Calculated properties

formula  symmetry  case  theory  result
cubic NZr  Fm3̄m  under a constant hydrostatic pressure of 8 GPa, in tension along [111], other stresses relaxed, stress and strain counted from the hydrostatic state  r2SCAN  ΔV/V0 at 15% tensile strain 7.1 %; ΔV/V0 at 17.5% tensile strain 8.7 %; ΔV/V0 at 20% tensile strain 10.3 %
hexagonal Si₂Ta  P6₂22  C40 structure, in tension along [0001], other stresses relaxed  r2SCAN  ΔV/V0 at 1% tensile strain 0.6 %; ΔV/V0 at 2.5% tensile strain 1.4 %; ΔV/V0 at 5% tensile strain 2.8 %; ΔV/V0 at 7.5% tensile strain 4.2 %; ΔV/V0 at 10% tensile strain 5.9 %; ΔV/V0 at 12.5% tensile strain 7.7 %